formula  symmetry  theory  result
Na₃ErTm₂S₆  C2/m, No. 12  r²SCAN  effective mass of holes in the b direction 0.67 m_e; hole effective mass along [100] 0.67 m_e; mh* (⊥ ab plane) 3.7 m_e
Zn₃O(SO₄)₂  P2₁/m, No. 11  r²SCAN  effective mass of holes in the b direction 1.8 m_e; mh* (13° from c*) 2.7 m_e; hole effective mass at 13° from the a axis 6.1 m_e
GdY(PO₄)₂  I4̄m2, No. 119  r²SCAN  in-plane (ab) hole effective mass 2.5 m_e; m*h,∥c 8.4 m_e
Ag₂Hg₃US₆  C2/m, No. 12  r²SCAN+rVV10  hole mass 11° off [101] 0.66 m_e; effective mass of holes in the b direction 1.2 m_e; hole mass 15° off [101̄] 5.2 m_e